Simulation summary

According to r2SCAN, a neutral Ni-on-Co antisite in FeCoPtNi in I-4m2 (32-atom cell) has a mean density of states in a window of roughly ±0.4 eV centred on EF of 0.683 states/eV per atom, an electron spin polarization in an energy window around EF of -59.34 %, a total magnetization of the cell of 46.98 Bohr magnetons and a largest atomic spin magnetic moment of 3.169 Bohr magnetons. At the PBEsol level, the (100) surface of K2CdGeO4 in I-4 (8.8 Å film) shows an ionization potential of 5.61 eV. According to SevenNet-0 (machine-learned potential), a Li2SiO3(110) slab in Cmc2_1, no. 36 (9.3 Å film) has an E_surf of 0.92 J/m2. According to HSE06, CaCu4P2 in R-3m has a mean density of states in a window of roughly ±0.4 eV centred on EF of 0.095 states/eV per atom.